| formula | symmetry | case | theory | remark | result | experimental value |
|---|---|---|---|---|---|---|
| disodium telluride | Fm3̄m | (110) facet, slab thickness = 7.8 Å | revPBE+D3(BJ) | - | ionisation energy 4.45 eV | - |
| aluminium diboride | P6/mmm | (112̄0) facet, slab thickness = 10.5 Å | rSCAN | - | work function Φ 4.85 eV | - |
| NbMoSSe₃ | P3m1 | As at the S position (next to 3 Nb), 1 in every 6 substituted | DFT (LDA) | doubtful: it includes the strain energy of another functional's geometry | substitutional energy 2.32 eV | - |
| L12 Fe₃Pt | - | - | DFT-PBE | - | DOS within ~0.4 eV of E_F 1.103 states/eV per atom; spin polarization around the Fermi energy -52.48 %; largest local magnetic moment (spin contribution) 2.693 μB | ordered moment = 2.7 μB (Cu3Au type, for Fe, 4.2 K, atomically ordered) |
| Na₂Au₃ | Immm | (100) facet, slab thickness = 9.5 Å | DFT (LDA) | - | DOS within ~0.2 eV of E_F 0.193 states/eV per atom | - |
| lead zirconate titanate 50/50 | Amm2 | (010) facet, slab thickness = 16.0 Å | DFT (LDA) | - | ionisation energy 5.76 eV | - |
| LaH₂F | P6/mmm | O at the H position, 4.17% O substitution | PBE+D3 | - | computed largest energy gap near the Fermi level 2.226 eV; computed electronic gap between occupied and empty levels 0.000 eV | - |
| ferrite (elemental iron) | - | (110) facet, slab thickness = 10.0 Å | MS2 | - | net magnetic moment μ 2.44 Bohr magnetons per atom | - |
| InAlPSb | R3m | neutral Al-site vacancy, 28-atom supercell, referenced to the pure elements | WC | doubtful: it includes the strain energy of another functional's geometry | defect formation energy 2.67 eV | - |
| Ge₂SiN₄ | P2₁/m | - | DFT (LDA) | - | lattice parameter along the a axis 7.853 Å; b-axis length 3.013 Å; lattice parameter c 7.884 Å; ρ 4.693 g/cm³; average nearest-neighbour interatomic distance 1.772 Å; lattice parameter β (conventional cell) 119.5 degrees | - |
| Ga2TeSe | P63mc | - | PET-OMat-S+D3(BJ) (machine-learned potential) | - | Hill shear modulus 16.45 GPa; isotropic Young's modulus in the Voigt–Reuss–Hill (VRH) scheme 41.30 GPa; elastic modulus C11 77.31 GPa; elastic modulus C12 21.44 GPa; elastic modulus C13 8.88 GPa; elastic modulus C33 38.70 GPa | - |
| PtNiGe₂ | Pmn2₁ | (100) facet, slab thickness = 5.4 Å | DFT-PBEsol | - | work function Φ 4.65 eV | - |
| Na₂CdPb | F4̄3m | Ga at the Cd position, 1 in every 8 substituted | DFT-PBEsol | - | DOS within ~0.4 eV of E_F 0.256 states/eV per atom | - |
| GaAl₃N₄ | P4̄3m | neutral N-site vacancy, 32-atom supercell, referenced to the pure elements | DFT-PBEsol | - | defect formation energy 5.35 eV | - |
| zinc blende SiGe | - | (110) facet, 21.8 Å thick hydrogen-passivated film | HSE06@PBE | - | computed band gap 1.39 eV | Si0.5Ge0.5 (alloy, amorphous): optical gap = 1.43 eV (film, hydrogenated a-Si,Ge:H, about 50 at.% Ge, magnetron sputtered, Tauc plot) |
| tetragonal tin(II) oxide | - | 2D form, 4L | PBE+D3 | - | ionisation energy 4.21 eV | SnO (P4/nmm): ionisation energy = 4.65 eV (film, p-type, measured in air, photoelectron spectroscopy in air) |